Calculated properties

LC-ωPBE-D3(BJ)/SMD//B3LYP-D4 run on OH⁻-mediated Si-Si bond rupture of SiF3-SiH2BH3⁻ in aqueous solution, a cluster model of p-type (B-doped) Si, associative attack at 1 molar etchant, with 3 more water molecules included explicitly (remark: this method missed its lab check; continuum solvation is poor at so high a charge) finished: Gibbs energy of the reactant complex relative to the separated reactants (25 °C) = 39.3 kJ/mol, Gibbs energy of the intermediate relative to the separated reactants (adduct, 25 °C) = -28.4 kJ/mol, Gibbs energy of the second transition state relative to the separated reactants (Si-Si breaks and H transfer, 25 °C) = 111.3 kJ/mol, Gibbs energy of the product complex relative to the separated reactants (25 °C) = -142.5 kJ/mol
HSE06-D3(BJ)//r²SCAN+rVV10 run on bare monoclinic HfO2(-111), reaction Si2H6 → SiH3* + SiH3* (dissociative adsorption), 1.31 nm² cell finished: calculated gap of the thin slab with its surface states (before the step) = 5.62 eV, highest occupied level of the slab (before the step, relative to vacuum) = -7.55 eV, lowest unoccupied level of the slab (before the step, relative to vacuum) = -1.94 eV, calculated gap of the thin slab with its surface states (with the products adsorbed) = 3.83 eV
transition-state theory on HSE06-D3(BJ)//r²SCAN+rVV10 run on pristine anatase TiO2(101), reaction SiH3* → SiH2* + H* (further dissociation; following SiH3(NiPr2) → SiH3* + NiPr2*; the grafted Si is bonded to one O of the surface), slab model with a 1.16 nm² lateral cell (remark: not checked against measurements) finished: log10 of the rate constant of crossing the barrier in s⁻¹ (100 °C) = 0.1, log10 of the rate constant of crossing the barrier in s⁻¹ (200 °C) = 2.7, log10 of the rate constant of crossing the barrier in s⁻¹ (300 °C) = 4.4, log10 of the rate constant of crossing the barrier in s⁻¹ (400 °C) = 5.6
PW6B95-D3(BJ)//ωB97X-D3(BJ) run on gas-phase formation of Mo(OH)4 and HCl from Mo(OH)3Cl and H2O by protonolysis (remark: the same calculation in ωB97M-V missed its lab check on transition metals' reaction enthalpies) finished: reaction enthalpy at 298 K = 73.7 kJ/mol
harmonic transition-state theory on RPBE//rev-vdW-DF2 run on reaction Ti(CH2)(CH3)Cp2* → Ti(CH3)Cp2* + CH2* on Si/Ti-terminated C54-TiSi2(131) (axes a < b < c) (remark: an adsorbate's ring lies on the surface, and has nearly left its metal; a lower path, on which other bonds change too, may exist) finished: log10 of the forward rate constant in s⁻¹ (200 °C) = 0.4, log10 of the forward rate constant in s⁻¹ (300 °C) = 2.5, log10 of the forward rate constant in s⁻¹ (400 °C) = 3.9, log10 of the backward rate constant in s⁻¹ (300 °C, per site at unit coverages) = -10.1
r²SCAN-D4//ωB97X-D3(BJ) run on initial complex of RhCl(CO)2 with Ga(CH3)3 on the gas-phase ligand-exchange pathway to Rh(CH3)(CO)2 + Ga(CH3)2Cl, spin singlet (remark: not checked against measurements) finished: enthalpy at 298 K relative to the separated reactants = -127.2 kJ/mol
PW6B95-D3(BJ)//ωB97X-D3(BJ) run on the product complex of the gas-phase ligand exchange TaF5 + In(CH3)3 → Ta(CH3)F4 + In(CH3)2F, singlet (remark: not checked against measurements) finished: enthalpy at 298 K relative to the separated reactants = -108.8 kJ/mol
DFT (r2SCAN) run on Ga on Al's site near the interface of Al2O3 on GaN(0001), 1.7 Å into the amorphous Al2O3 from interface 1, the Ga face, (0001), of GaN against Al2O3, at a site bonded to 5 O (remark: one site in one model; shallow levels aren't counted; includes a wider rearrangement of the stack) finished: stable charge across the gap of GaN = 0.00 e
r²SCAN+rVV10 run on a-SiO2 with 4.1 surface OH sites per nm², band of the C-H stretch of CH2 bonded to C and N (mixed with the antisymmetric C-H stretch of CH2 bonded to two C; the highest in wavenumber of 3 such; 2 modes per cell) at the reacting site after the step O-H* + SiMe3(NC4H8) → O-SiMe2(NC4H8)* + CH4, computational cell 1.5 nm² in area (remark: not checked against measurements; one small patch, and a learned potential made the glass; the product may have lower forms) finished: infrared intensity (per cell, field normal to the surface) = 2.8 km/mol
HSE06 on r²SCAN geometries run on a-In-Zn-O (cation ratio In:Zn = 5:1), In atom (bonded to 6 O; 3.82 Å from the defect) at interstitial H (charge -1; as H on metal; nearest metals In at 1.8 Å, Zn at 1.9 Å, In at 2.8 Å, Zn at 2.9 Å and In at 2.9 Å) (remark: such values missed their lab check, which had only other elements; a learned potential made the glass; usually not the lowest form at this charge; the sign means little, as η is near 1) finished: quadrupole coupling C_Q of ¹¹⁵In = 166 MHz
r²SCAN ΔSCF on r²SCAN+rVV10 geometries run on pristine GaAs(110), C atom (bonded to 3 H and N; one of 6 alike) of intact adsorbed HfCp(NMe2)3, areal coverage of 0.74 per square nanometer (remark: not checked against measurements) finished: core-level C 1s binding-energy shift (relative to C bonded to 3 H and N in gaseous HfCp(NMe2)3) = -0.47 eV, initial-state part of the C 1s shift (relative to C bonded to 3 H and N in gaseous HfCp(NMe2)3) = 1.20 eV, final-state (screening) part of the C 1s shift (relative to C bonded to 3 H and N in gaseous HfCp(NMe2)3) = -1.67 eV
LDA on r²SCAN+rVV10 geometries run on free-standing (010) slab of polar orthorhombic (Pca21) Hf0.5Zr0.5O2 with 4 cation layers, polar axis along c, alternating Hf and Zr planes, 2 H2O adsorbed per 27 Å² surface cell on each side (remark: the same calculation in r2SCAN+rVV10 missed its lab check) finished: surface energy (mean of both faces, relative to the crystal and free H2O at 0 K) = -0.48 J/m2
PBEsol on r²SCAN geometries run on InGaZnO4, recoiling O atom, layered, Ga/Zn-ordered structure, axes b < a < c, bonded to 2 Ga and 2 Zn, 182-atom cell at 0 K, kicked about 3° off [010], 33° from pointing at a bonded neighbour, on a line that passes 0.2 Å from the O atom 3.3 Å ahead, one trajectory after a recoil of 17.2 eV (remark: not checked against measurements) finished: energy stored in the relaxed damage = 5.18 eV
DFT (r2SCAN) run on BAs (F-43m) with O on 6.25% of the As sites (2.3×10²¹ cm⁻³), periodic array of neutral dopants, at the undoped r2SCAN lattice, site symmetry mm2 (remark: not checked against measurements) finished: mean linear lattice strain if the cell were freed = -0.197 %, linear lattice strain per dopant density = -0.86 Å³, calculated change in the band gap from the dopants' lattice strain alone = -0.006 eV
B3LYP-D4/C-PCM run on second transition state in the aqueous cleavage of the Ge-O bond of Ge(GeH3)(OH)2-OGeH3 (a cluster model of germanium's native oxide) by HF with H3O⁺, 3 further explicit waters, etchant at 1 mol/L, its parts already together, associative path; at this point: H transfer finished: Ge-O distance (bond to the leaving group) = 2.215 Å, magnitude of the imaginary frequency = 465 cm-1
DFT-PBEsol run on Co(0001) (clean), band of the in-plane vibration of H bonded to three Co (2 modes per cell) at the reacting site after the step aniline → NHPh* + H* (aniline dissociates at a bond to H), computational cell 0.8 nm² in area (remark: such values missed their lab check in r2SCAN+rVV10; the product may have lower forms) finished: harmonic wavenumber (intensity-weighted mean) = 906 cm-1
ωB97M-V//r²SCAN+rVV10 run on O2/a-Al2O3, clean amorphous surface, 0.90 intact molecules per nm² (remark: not checked against measurements; one small patch, and a learned potential made the glass) finished: adsorption energy (negative if bound) = -0.18 eV
HSE06 on r²SCAN geometries run on a-In–Ga–Zn–O with cation ratio In:Ga:Zn = 5:1:6, In atom (bonded to 6 O; 3.68 Å from the defect) at an O vacancy (charge +2; the missing O was bonded to 1 In, 1 Ga and 2 Zn; nearest metals Zn at 1.9 Å, Zn at 2.2 Å, Ga at 2.4 Å, In at 2.6 Å and Zn at 3.1 Å) (remark: such values missed their lab check, which had only other elements; a learned potential made the glass) finished: quadrupole coupling C_Q of ¹¹⁵In = 291 MHz
HSE06 on r²SCAN geometries run on amorphous Ga-Zn oxide (Ga:Zn = 2:1), Ga atom (bonded to 5 O; 3.92 Å from the defect) at an O vacancy holding one H (charge +1; as H on metal; the missing O was bonded to 2 Ga and 1 Zn; nearest metals Ga at 1.6 Å, Zn at 1.9 Å, Ga at 2.1 Å, Zn at 3.4 Å and Zn at 3.7 Å) (remark: such values missed their lab check; a learned potential made the glass) finished: quadrupole coupling C_Q of ⁷¹Ga = -22.7 MHz
DFT (r2SCAN) run on MoC (molybdenum monocarbide) (P-6m2, no. 187), Ir atom occupying a C lattice site (Ir_C) (remark: not checked against measurements; may not be converged with the cell's size) finished: solution energy (against bulk Ir and diamond) = 6.80 eV
r²SCAN+rVV10 run on β-Si3N4(0001) with 6.0 OH and 6.0 NH per nm², after replacing 0.7 OH per nm² by Br, 1.50 nm² cell (remark: the starting surface has a lower form) finished: mean Bader charge (added Br bonded to 1 Si) = -0.72 e, mean Br-Si bond length (added Br bonded to 1 Si) = 2.250 Å
HSE06 on r²SCAN geometries run on a-In–Ga–Zn–O with cation ratio In:Ga:Zn = 1:2:1, O atom (of those within 4 Å) whose 1s level changes most at an O vacancy holding one H (charge -1; with two electrons trapped on metals) (remark: such values missed their lab check; a learned potential made the glass; some sites may ionize in a larger cell; some sites aren't minima in HSE06; some sites include a lasting rearrangement of the glass; most sites are probably less stable than at charge +1) finished: size of the quadrupole coupling C_Q of ¹⁷O (mean over the 4 sites where it's bonded to 1 In, 1 Ga and 1 Zn) = 3.99 MHz
DFT (r2SCAN) run on Sb at the coincidence interface of Cu(111) with N-terminated TiN(111), substituting on the most compressed Cu site, one solute atom per 0.66 nm², matched at 4:3 surface cells, rotated by 30°, TiN strained by -2.4% and -2.4% (remark: not checked against measurements; an idealized interface, with no sites tried inside the TiN) finished: segregation energy from a substitutional site in bulk Cu (negative if bound) = 0.56 eV
rev-vdW-DF2 run on the reaction AlH3(N(CH3)3)* → AlH3* + N(CH3)3* on Al/Ir-terminated IrAl(110) precovered with 2.9 PF3 per nm², 1.02 nm² cell (remark: this method missed its lab check on clean surfaces' barriers; a bond is so stretched that an adsorbate may be little more than its pieces; it may split as it lands; only an estimate, as no saddle converged) finished: activation barrier from the adsorbed reactant = 0.90 eV
harmonic transition-state theory on optB88-vdW//rev-vdW-DF2 run on dissociation of adsorbed Si3H8 into adsorbed SiH3SiHSiH3 and H on O-covered, Si-terminated tetragonal WSi2(112) (12.9 O nm⁻²), slab area 1.24 × 10⁻¹⁴ cm² per cell (remark: the same calculation in rev-vdW-DF2 missed its lab check on clean surfaces' barriers; the surface itself rearranges; it may split as it lands; may include a further rebuilding of the surface) finished: log10 of the forward rate constant in s⁻¹ (200 °C) = -1.5, log10 of the forward rate constant in s⁻¹ (300 °C) = 0.8, log10 of the forward rate constant in s⁻¹ (400 °C) = 2.5
DFT (r2SCAN) run on Mg,Nb-codoped polar orthorhombic ZrO2 (Pca2₁) with 3.12% Mg and 6.25% Nb on the cation sites, σ = 0, Zr29Nb2MgO64 SQS (one configuration), lowest path found for P reversal of 32 f.u., no constraint on the path (remark: not checked against measurements) finished: switching barrier = 29.3 meV per formula unit
r²SCAN+rVV10 run on 4H-SiC(0001) surface with every top-layer Si capped by one H, after 9.2 H per nm² are exchanged for Cl, periodic surface cell, 0.98 nm² in area (remark: a rebuilt layer, which a real surface needn't reach; from a provisional projection; on the hexagonally stacked one of this polytype's two terraces) finished: mean ICOHP of the intact back bonds to C before the modification (surface Si bonded to 1 Cl of the added atoms) = -7.02 eV, mean ICOHP of the intact back bonds to C after the modification (surface Si bonded to 1 Cl of the added atoms) = -7.09 eV
PBEsol at r²SCAN's lattice run on β-gallium oxide, N atom occupying an O lattice site adjacent to a Li atom occupying a Ga lattice site (N_O–Li_Ga), q = +1, 3-coordinate O and 4-coordinate Ga sites, point group C1 finished: bond length N-O (at the defect) = 1.270 Å, mean distance from Li to 2 O neighbours (for the defect's Li) = 1.794 Å
r²SCAN-D4/SMD//B3LYP-D4 run on aqueous-phase hydrolysis of the Al-N linkage by H3O⁺ in the AlCl2(H2O)-NHAl(OH)2(H2O) cluster representing AlN, with 3 extra water molecules treated explicitly, 1 mol L⁻¹ etchant, via hydrolysis (remark: this method missed its lab check; the change with temperature is unreliable; the metal has fewer neighbors than in many solids, so may react far more easily than its film; the metal may hold too few waters; ωB97M-V's barriers on metals are below measured ones; forms with a further bridge, which can be much lower, were left out) finished: log10 of the Eyring rate per bond in s⁻¹ (80 °C, 1 mol/L of etchant) = 6.3, log10 of the Eyring rate per bond in s⁻¹ (160 °C, 1 mol/L of etchant) = 6.8
DFT (r2SCAN) run on amorphous Ga-Zn oxide (Ga:Zn = 1:1), O atom (of a hydroxyl; neighbours Ga at 1.86 Å (which has 4 O), Zn at 1.97 Å (4 O); H at 0.986 Å; 0.99 Å from the defect) at interstitial H (charge +1; as a hydroxyl; nearest metals Ga at 2.4 Å, Zn at 2.4 Å, Ga at 2.7 Å, Ga at 2.7 Å and Zn at 2.9 Å) (remark: not checked against measurements; a learned potential made the glass; includes a lasting rearrangement of the glass; without the cell's charged background, about 0.2 eV higher per unit of positive charge; with the core hole its sign may differ) finished: initial-state O 1s binding-energy shift (relative to its element's mean in the defect-free film) = 0.57 eV, initial-state O 1s binding-energy shift (relative to the same atom without the defect) = 0.86 eV
ωB97X-D3(BJ) run on the product complex of the gas-phase protolysis Ti(N(CH3)2)2Cl2 + HCOOH → Ti(N(CH3)2)(HCOO)Cl2 + HN(CH3)2, singlet finished: entropy at 298 K and 1 bar relative to the separated reactants = -194.7 J/(mol K), total Hirshfeld charge on the first reactant's atoms = 0.08 e
hybrid DFT (HSE06) run on V_O–N complex near the HfO2/GaN(0001) interface, HfO2/GaN interface #1 (Ga-polar, (0001)), 0.8 Å on the amorphous HfO2 side (remark: one site in one model; a metastable level; includes a wider rearrangement of the stack; this method missed its lab check) finished: transition level above valence band of GaN (+1/0) = 1.39 eV, transition level above valence band of GaN (0/-1) = 1.04 eV